| compound | symmetry | system | theory | remark | top optical phonon [cm-1] |
|---|---|---|---|---|---|
| Cr2V3W7 | Immm | +3.6% biaxial strain in the (100) plane, other dimensions held | PBEsol | without LO-TO splitting | 282 |
| InMnSn | I4mm | - | r²SCAN | without LO-TO splitting | 165 |
| Ru3Si4W | R3 | +0.75% shear strain between [11-20] and [1-100] | r²SCAN | without LO-TO splitting | 436 |
| AlGaIn2Te6 | P1 | - | PBEsol | without LO-TO splitting | 322 |
| As3La4Pt4Sb | Imm2 | - | MACE-MPA-0 (machine-learned potential) | without LO-TO splitting | 211 |
| CuIr2Nb | P4/mmm | - | r²SCAN | without LO-TO splitting | 206 |
| PtTa2W | P4/mmm | - | EAM (force field) | doubtful: it relaxed to a cell whose proportions differ from the given one's by over 8%; without LO-TO splitting | 172 |
| GeTe4Zn2 | I-42m | +1.5% uniaxial strain along [100], other dimensions held | r²SCAN | without LO-TO splitting | 222 |